Zn$_2$SSe (P3m1), [11$\bar{2}$0] axis strained by +1.5%, remaining dimensions unchanged | DFT (PBE) | lowest zone-center optical phonon frequency (negative if imaginary): 64.08 1/cm
RbKMg$_2$F$_6$ (Fm$\bar{3}$m) | vdW-DF2 | lowest zone-center optical phonon frequency (negative if imaginary): 100.7 1/cm